Simulation summary

- monoclinic BaCrF7 (#14): DFT-r2SCAN enthalpy of formation -3.05 eV/atom